According to ωB97M-V/SMD//B3LYP-D4, the rupture of the Si–N bond of Si(NHSiH3)3-NH2 (a model cluster for silicon nitride) by a water molecule with the aid of ethane-1,2-diamine in aqueous solution (1 M etchant, 3 more waters treated explicitly, associative channel) (remark: this method missed its lab check) has an electronic energy of the product complex relative to the isolated reactants of -91.9 kJ/mol.

According to ωB97M-V/SMD//B3LYP-D4, the aqueous cleavage of the Si-O bond of Si(OSiH3)(OH)2-OSiH3 (a cluster model of SiO2) by water (helped by H3PO4) (3 further explicit waters, etchant at 1 mol/L, associative path) (remark: this method missed its lab check) has an electronic energy of the product complex relative to the isolated reactants of -33.0 kJ/mol.

At the ωB97M-V/SMD//B3LYP-D4 level, the aqueous cleavage of the Si-N bond of Si(NHSiH3)(OSiH3)(OH)-NHSiH3 (a cluster model of silicon oxynitride) by HF with H3O⁺ (3 further explicit waters, etchant at 1 mol/L, its parts already together, associative path) (remark: this method missed its lab check) shows an electronic energy of the product complex relative to the isolated reactants of -163.3 kJ/mol.

At the ωB97M-V/SMD//B3LYP-D4 level, the aqueous cleavage of the Si-Si bond of SiH(OH)-SiH2 in the ring SiH(OH)(SiH2)4 (a cluster model of amorphous silicon) by F⁻ (1 M etchant, 3 more waters treated explicitly, associative channel) (remark: this method missed its lab check) shows an electronic energy of the product complex relative to the isolated reactants of -130.4 kJ/mol.

According to ωB97M-V/SMD//B3LYP-D4, Si–Si bond cleavage by water in the Si cluster model Si(SiH3)2(OH)-SiH3 in the aqueous phase (pure water, 6 explicit water molecules added, via the associative pathway) (remark: this method missed its lab check) has an electronic energy of the product complex relative to the isolated reactants of -129.2 kJ/mol.

According to ωB97M-V/SMD//B3LYP-D4, the aqueous cleavage of the Si-Si bond of Si(OH)3-SiH3 (a cluster model of silicon) by OH⁻ (no further explicit waters, etchant at 1 mol/L, associative path) (remark: this method missed its lab check; with so few waters the separated reactants lie too high, so the etchant seems too reactive) has an electronic energy of the product complex relative to the isolated reactants of -182.5 kJ/mol.

According to ωB97M-V/SMD//B3LYP-D4, the Ge–Si oxidation reaction between HO2⁻ and the Ge(SiH3)2(OH)–SiH3 molecular cluster model of SiGe in aqueous solution (stepwise oxidative pathway, 1 M etchant, 3 added explicit waters) (remark: this method missed its lab check) has an electronic energy of the product complex relative to the isolated reactants of -508.5 kJ/mol.

At the ωB97M-V/SMD//B3LYP-D4 level, the aqueous cleavage of the Si-O bond of SiF3-OSi(OSiH3)3 (a cluster model of SiO2) by HF2⁻ (3 further explicit waters, etchant at 1 mol/L, associative path) (remark: this method missed its lab check) shows an electronic energy of the product complex relative to the isolated reactants of -138.1 kJ/mol.